DFT results

1. 0.25 ML O(fcc)/Ir(111)-(2×2), C atom (in C4H10AlO; bonded to 3 H and C; C-C 1.52 Å) of reacted AlMe2(OiPr) (split into C4H10AlO (on Ir and O) and CH3 (on O)), θ = 0.98 nm⁻²: r2SCAN ΔSCF on r2SCAN+rVV10 geometries (remark: not checked against measurements; other products may be lower) core-level C 1s binding-energy shift (relative to C bonded to 3 H and C in gaseous AlMe2(OiPr), after adding the adsorbate-free surface's work function) -0.42 eV, initial-state part of the C 1s shift (relative to C bonded to 3 H and C in gaseous AlMe2(OiPr), after adding the adsorbate-free surface's work function) 1.29 eV, final-state (screening) part of the C 1s shift (relative to C bonded to 3 H and C in gaseous AlMe2(OiPr), after adding the adsorbate-free surface's work function) -1.71 eV
2. Mo(110)-(2×1)-O (θ = 1/2, 3-fold hollow sites), C atom (bonded to 2 H, O and C) of intact adsorbed BuOH, θ = 0.89 nm⁻²: RPBE ΔSCF on r2SCAN+rVV10 geometries (remark: not checked against measurements) core-level C 1s binding-energy shift (relative to C bonded to 2 H, O and C in gaseous BuOH, after adding the adsorbate-free surface's work function) -0.56 eV